{"formula": "reaction Ru(dmpd)* → Ru* + dmpd* on Ru(10-15) precovered with 13.3 O per nm²", "case": "1.35 nm² cell, dmpd: 2,4-dimethylpentadienyl", "xc": "r²SCAN+rVV10//rev-vdW-DF2", "remark": "the same calculation in rev-vdW-DF2 missed its lab check on clean surfaces' barriers; the surface itself rearranges; the layer rearranges into a higher form than its reference, and a lower one may exist; the search may have missed a lower arrangement of the layer; the clean surface was searched harder than the layer; only an estimate, as no saddle converged; it binds differently on the clean surface; the clean surface's value is doubtful", "energy of the transition state less that on the clean surface, both relative to the gas [eV]": 5.47}
{"formula": "reaction Rh(Me-amd)(CO)2* → Rh(CO)2* + Me-amd* on Rh(111) precovered with 10.2 Si per nm²", "case": "1.57 nm² cell, Me-amd: N,N'-dimethylacetamidinate", "xc": "RPBE//rev-vdW-DF2", "remark": "the surface itself rearranges; it binds differently on the clean surface", "energy of the transition state less that on the clean surface, both relative to the gas [eV]": -1.09}